LAK on r2SCAN geometries gives an O atom (bonded to 2 Ga and 1 Zn; 2.84 Å from the defect) at interstitial H (charge -1; as H on metal; nearest metals Zn at 1.7 Å, Ga at 1.7 Å, Zn at 2.8 Å, Ga at 3.1 Å and Ga at 3.1 Å) in Ga-Zn-O in the amorphous phase (Ga:Zn at. ratio 5:1) (remark: such values missed their lab check; a learned potential made the glass; usually not the lowest form at this charge) a ¹⁷O C_Q of 5.71 MHz. LAK on r2SCAN geometries gives an O atom (bonded to 1 In, 1 Ga and 1 Zn; to 1 In, 1 Ga and 2 Zn without the defect; 2.48 Å from the defect) at an O vacancy (charge 0; the missing O was bonded to 2 In and 2 Zn; nearest metals Zn at 1.4 Å, In at 1.8 Å, Zn at 2.3 Å, In at 3.1 Å and Zn at 3.2 Å) in amorphous phase of In-Ga-Zn-O with 1:3:2 cation stoichiometry (remark: such values missed their lab check; a learned potential made the glass; the sign means little, as η is near 1) a ¹⁷O C_Q of -3.70 MHz. r2SCAN predicts that an O atom (neighbours Zn at 1.93 Å (which has 4 O), Zn at 1.95 Å (4 O), Zn at 1.98 Å (3 O), Zn at 2.17 Å (5 O); 3.12 Å from the defect) at interstitial H (charge -1; as H on metal; nearest metals Zn at 1.6 Å, In at 2.2 Å, Zn at 2.6 Å, Ga at 2.7 Å and Ga at 3.1 Å) in amorphous phase of In-Ga-Zn-O with 1:3:6 cation stoichiometry (remark: such values missed their lab check; a learned potential made the glass; usually not the lowest form at this charge; includes a lasting rearrangement of the glass) has a ¹⁷O C_Q of 2.13 MHz and an asymmetry parameter η of the electric field gradient tensor of 0.64. LAK on r2SCAN geometries gives an O atom (bonded to 1 In and 2 Ga; 2.74 Å from the defect) at an O vacancy (charge 0; the missing O was bonded to 2 In, 1 Ga and 1 Zn; nearest metals Zn at 1.7 Å, In at 2.1 Å, In at 2.1 Å, Ga at 2.5 Å and In at 3.3 Å) in amorphous phase of In-Ga-Zn-O with 1:2:1 cation stoichiometry (remark: such values missed their lab check; a learned potential made the glass) a ¹⁷O C_Q of 5.32 MHz. r2SCAN gives an O atom (bonded to 1 In, 1 Ga and 2 Zn; 3.39 Å from the defect) at an O vacancy (charge 0; the missing O was bonded to 4 Zn; nearest metals Zn at 1.6 Å, Zn at 1.6 Å, Zn at 1.7 Å, Zn at 2.1 Å and Ga at 3.5 Å) in amorphous phase of In-Ga-Zn-O with 5:1:6 cation stoichiometry (remark: such values missed their lab check; a learned potential made the glass) a ¹⁷O C_Q of -1.51 MHz and an asymmetry parameter η of the electric field gradient tensor of 0.78. LAK on r2SCAN geometries gives an O atom (bonded to 1 Ga and 2 Zn at 1.83 to 1.90 Å) in Ga-Zn-O in the amorphous phase (Ga:Zn at. ratio 1:1) (defect-free, melt-quenched sample 3) (remark: such values missed their lab check; a learned potential made the glass; the sign means little, as η is near 1) a ¹⁷O C_Q of -3.83 MHz. LAK on r2SCAN geometries predicts that an O atom (bonded to 1 In, 2 Ga and 1 Zn; 3.35 Å from the defect) at interstitial H (charge +1; as a hydroxyl; nearest metals Ga at 2.4 Å, Ga at 2.5 Å, In at 2.7 Å, Ga at 2.9 Å and Ga at 3.0 Å) in amorphous In-Ga-Zn oxide (In:Ga:Zn = 2:3:1) (remark: such values missed their lab check; a learned potential made the glass) has a ¹⁷O C_Q of 2.08 MHz. LAK on r2SCAN geometries predicts that an O atom (bonded to 2 In and 2 Zn; 2.74 Å from the defect) at an O vacancy holding one H (charge +1; as H on metal; the missing O was bonded to 1 In and 3 Zn; nearest metals In at 1.8 Å, Zn at 2.1 Å, Zn at 2.3 Å, Zn at 3.1 Å and Zn at 3.3 Å) in In-Zn-O in the amorphous phase (In:Zn at. ratio 1:1) (remark: such values missed their lab check; a learned potential made the glass; includes a lasting rearrangement of the glass) has a ¹⁷O C_Q of -0.71 MHz. r2SCAN gives an O atom (bonded to 3 Ga; 2.85 Å from the defect) at interstitial H (charge -1; as H on metal; nearest metals Ga at 1.6 Å, Ga at 2.1 Å, In at 3.1 Å, Ga at 3.3 Å and Ga at 3.4 Å) in amorphous In-Ga-Zn oxide (In:Ga:Zn = 1:4:1) (remark: such values missed their lab check; a learned potential made the glass; usually not the lowest form at this charge; includes a lasting rearrangement of the glass) a ¹⁷O C_Q of 5.34 MHz and an asymmetry parameter η of the electric field gradient tensor of 0.36. LAK on r2SCAN geometries predicts that an O atom (bonded to 2 In and 1 Ga; to 3 In and 1 Ga without the defect; 2.88 Å from the defect) at an O vacancy holding two H (charge 0; as two H on metals; the missing O was bonded to 2 In and 1 Ga; nearest metals Ga at 1.9 Å, In at 2.0 Å, In at 2.1 Å, In at 3.4 Å and In at 3.8 Å) in amorphous In-Ga oxide (In:Ga = 2:1) (remark: such values missed their lab check; a learned potential made the glass; the structure isn't a minimum in HSE06; includes a lasting rearrangement of the glass) has a ¹⁷O C_Q of 4.50 MHz. r2SCAN predicts that an O atom (bonded to 2 In, 1 Ga and 1 Zn; 3.57 Å from the defect) at an O vacancy with one H 3.2 Å away (charge -1; as H on metal; the missing O was bonded to 3 In and 1 Ga; the metals nearest to the vacant site are Zn at 1.4 Å, In at 1.8 Å, In at 2.3 Å, Ga at 3.0 Å and Ga at 3.5 Å) in amorphous InGaZnO4 of low density (5.53 g/cm³) (remark: such values missed their lab check; a learned potential made the glass; metals trap two of the electrons, and in HSE06 such forms are almost never as stable as charge +1; includes a lasting rearrangement of the glass) has a ¹⁷O C_Q of -1.73 MHz and an asymmetry parameter η of the electric field gradient tensor of 0.71. LAK on r2SCAN geometries gives an O atom (bonded to 2 Ga and 2 Zn; 3.64 Å from the defect) at an O vacancy (charge 0; the missing O was bonded to 2 Ga and 1 Zn; nearest metals Zn at 1.6 Å, Ga at 1.7 Å, Ga at 2.4 Å, Ga at 3.1 Å and Ga at 3.2 Å) in amorphous Ga-Zn oxide (Ga:Zn = 2:1) (remark: such values missed their lab check; a learned potential made the glass) a ¹⁷O C_Q of 1.62 MHz. r2SCAN gives an O atom (bonded to 1 Ga and 3 Zn; 3.30 Å from the defect) at an O vacancy (charge 0; the missing O was bonded to 4 Zn; nearest metals Zn at 1.6 Å, Zn at 1.7 Å, Zn at 1.7 Å, Zn at 2.0 Å and Zn at 3.1 Å) in amorphous Ga-Zn oxide (Ga:Zn = 1:5) (remark: such values missed their lab check; a learned potential made the glass) a ¹⁷O C_Q of 3.90 MHz and an asymmetry parameter η of the electric field gradient tensor of 0.78. LAK on r2SCAN geometries predicts that an O atom (bonded to 1 Ga and 2 Zn; 3.61 Å from the defect) at an O vacancy holding two H (charge +2; as one H on metal and a hydroxyl; the missing O was bonded to 4 Zn; nearest metals Zn at 1.8 Å, Zn at 1.9 Å, Zn at 2.1 Å, Zn at 2.4 Å and Zn at 3.4 Å) in Ga-Zn-O in the amorphous phase (Ga:Zn at. ratio 1:2) (remark: such values missed their lab check; a learned potential made the glass) has a ¹⁷O C_Q of 4.28 MHz. r2SCAN gives an O atom (bonded to 3 In; 2.99 Å from the defect) at an O vacancy holding one H (charge +1; as H on metal; the missing O was bonded to 3 In; nearest metals In at 2.1 Å, In at 2.3 Å, In at 2.5 Å, In at 3.1 Å and In at 3.2 Å) in amorphous phase of In-Ga-Zn-O with 4:1:1 cation stoichiometry (remark: such values missed their lab check; a learned potential made the glass) a ¹⁷O C_Q of 4.32 MHz and an asymmetry parameter η of the electric field gradient tensor of 0.13. LAK on r2SCAN geometries gives an O atom (bonded to 3 In and 1 Ga; 3.14 Å from the defect) at an O vacancy (charge 0; the missing O was bonded to 3 In and 1 Ga; nearest metals In at 1.7 Å, In at 2.0 Å, In at 2.4 Å, Ga at 2.4 Å and Ga at 3.4 Å) in In-Ga-O in the amorphous phase (In:Ga at. ratio 1:1) (remark: such values missed their lab check; a learned potential made the glass; the sign means little, as η is near 1) a ¹⁷O C_Q of -3.29 MHz. LAK on r2SCAN geometries gives an O atom (bonded to 1 In and 2 Ga at 1.84 to 2.11 Å) (the higher in coupling of 2 such) in In-Ga-O in the amorphous phase (In:Ga at. ratio 1:2) (defect-free, melt-quenched sample 7) (remark: such values missed their lab check; a learned potential made the glass) a ¹⁷O C_Q of 3.74 MHz. LAK on r2SCAN geometries gives an O atom (bonded to 4 Zn; 3.62 Å from the defect) at interstitial H (charge -1; as a hydroxyl; nearest metals Zn at 2.4 Å, Zn at 2.4 Å, Zn at 2.7 Å, Zn at 2.7 Å and Zn at 3.0 Å) in In-Zn-O in the amorphous phase (In:Zn at. ratio 1:5) (remark: such values missed their lab check; a learned potential made the glass; it may ionize in a larger cell; metals trap two of the electrons, and in HSE06 such forms are almost never as stable as charge +1; includes a lasting rearrangement of the glass) a ¹⁷O C_Q of -1.47 MHz. LAK on r2SCAN geometries gives an O atom (bonded to 3 In and 1 Zn at 1.94 to 2.36 Å) in amorphous phase of In-Ga-Zn-O with 5:1:3 cation stoichiometry (defect-free, melt-quenched sample 5) (remark: such values missed their lab check; a learned potential made the glass) a ¹⁷O C_Q of 2.10 MHz. r2SCAN gives an O atom (bonded to 2 In, 1 Ga and 1 Zn; 2.93 Å from the defect) at an O vacancy (charge +2; the missing O was bonded to 2 In and 2 Zn; nearest metals Zn at 2.3 Å, In at 2.3 Å, In at 2.3 Å, Zn at 2.8 Å and Zn at 3.2 Å) in amorphous phase of In-Ga-Zn-O with 1:1:2 cation stoichiometry (remark: such values missed their lab check; a learned potential made the glass) a ¹⁷O C_Q of -2.04 MHz and an asymmetry parameter η of the electric field gradient tensor of 0.78. LAK on r2SCAN geometries gives an O atom (bonded to 4 Zn; 4.00 Å from the defect) at interstitial H (charge -1; as a hydroxyl; nearest metals In at 2.4 Å, Zn at 2.5 Å, Zn at 2.5 Å, In at 2.6 Å and Zn at 3.4 Å) in amorphous In-Zn oxide (In:Zn = 1:2) (remark: such values missed their lab check; a learned potential made the glass; it may ionize in a larger cell; metals trap two of the electrons, and in HSE06 such forms are almost never as stable as charge +1) a ¹⁷O C_Q of 2.52 MHz. HSE06 on r2SCAN geometries gives an O atom (bonded to 2 In and 2 Zn; to 3 In and 2 Zn without the defect; 3.00 Å from the defect) at an O vacancy holding one H (charge -1; as H on metal; the missing O was bonded to 3 In; nearest metals In at 1.7 Å, In at 2.3 Å, In at 2.5 Å, In at 3.0 Å and In at 3.0 Å) in amorphous In-Zn oxide (In:Zn = 2:1) (remark: such values missed their lab check; a learned potential made the glass; the structure isn't a minimum in HSE06; it may ionize in a larger cell; metals trap two of the electrons, and in HSE06 such forms are almost never as stable as charge +1) a ¹⁷O C_Q of 4.64 MHz. HSE06 on r2SCAN geometries predicts that an O atom (bonded to 3 Ga; 2.89 Å from the defect) (the lower in coupling of 2 such) at an O vacancy holding one H (charge +1; as H on metal; the missing O was bonded to 3 Ga; nearest metals Ga at 1.7 Å, Ga at 1.9 Å, Ga at 2.8 Å, Ga at 2.9 Å and Ga at 3.2 Å) in amorphous Ga2O3 (remark: such values missed their lab check; a learned potential made the glass) has a ¹⁷O C_Q of 5.16 MHz. HSE06 on r2SCAN geometries predicts that an O atom (bonded to 1 In and 2 Ga; 2.76 Å from the defect) at an O vacancy holding one H (charge +1; as H on metal; the missing O was bonded to 1 In and 2 Ga; nearest metals Ga at 1.6 Å, In at 2.3 Å, Ga at 2.7 Å, Ga at 2.9 Å and Ga at 3.2 Å) in amorphous In-Ga oxide (In:Ga = 1:5) (remark: such values missed their lab check; a learned potential made the glass; includes a lasting rearrangement of the glass) has a ¹⁷O C_Q of -4.92 MHz. r2SCAN predicts that an O atom (bonded to 1 In and 3 Zn; 3.51 Å from the defect) at an O vacancy holding one H (charge -1; as H on metal; the missing O was bonded to 1 In and 3 Zn; nearest metals Zn at 1.9 Å, Zn at 2.0 Å, Zn at 2.1 Å, In at 2.2 Å and Zn at 3.1 Å) in In-Zn-O in the amorphous phase (In:Zn at. ratio 1:3) (remark: such values missed their lab check; a learned potential made the glass; it may ionize in a larger cell; metals trap two of the electrons, and in HSE06 such forms are almost never as stable as charge +1) has a ¹⁷O C_Q of -1.81 MHz and an asymmetry parameter η of the electric field gradient tensor of 0.37. HSE06 on r2SCAN geometries gives an O atom (bonded to 3 In and 1 Zn; 2.70 Å from the defect) at interstitial H (charge +1; as a hydroxyl; nearest metals In at 2.6 Å, Ga at 2.7 Å, In at 2.7 Å, In at 2.8 Å and In at 2.8 Å) in amorphous phase of In-Ga-Zn-O with 3:1:1 cation stoichiometry (remark: such values missed their lab check; a learned potential made the glass) a ¹⁷O C_Q of -2.98 MHz. LAK on r2SCAN geometries gives an O atom (of a hydroxyl; neighbours Ga at 2.04 Å (which has 5 O), In at 2.19 Å (6 O), In at 2.27 Å (4 O); H at 0.983 Å; 0.98 Å from the defect) at interstitial H (charge -1; as a hydroxyl; nearest metals Ga at 2.5 Å, Ga at 2.6 Å, Ga at 2.6 Å, In at 2.8 Å and In at 2.8 Å) in amorphous phase of In-Ga-Zn-O with 3:2:1 cation stoichiometry (remark: such values missed their lab check; a learned potential made the glass; it may ionize in a larger cell; metals trap two of the electrons, and in HSE06 such forms are almost never as stable as charge +1; includes a lasting rearrangement of the glass) a ¹⁷O C_Q of -5.36 MHz and an asymmetry parameter η of the electric field gradient tensor of 0.37.